First-principles data

compound  case  functional  result
aqueous [Zn(C3H5NO2S)(H2O)2]  distorted trigonal bipyramidal, singlet, ligand bound by 1 amine N, 1 carboxyl O and 1 thiol S; ligand, in any protonation state: L-cysteinate  ωB97M-V/SMD//B3LYP-D4 with no outer waters  intrinsic atomic orbital charge on Zn 1.48 e; intrinsic atomic orbital charge on the L-cysteinate ligand -1.62 e; mean intrinsic atomic orbital charge per water ligand 0.07 e; intrinsic atomic orbital charge on the most positive H 0.437 e
[Zn(NO2)(H2O)4]⁺ in aqueous solution  distorted octahedral, singlet, ligand bound by 2 O; ligand, in any protonation state: nitrite  ωB97M-V/SMD//B3LYP-D4 with no outer waters  intrinsic atomic orbital charge on Zn 1.52 e; intrinsic atomic orbital charge on the NO2 ligand -0.80 e; mean intrinsic atomic orbital charge per water ligand 0.07 e; intrinsic atomic orbital charge on the most positive H 0.441 e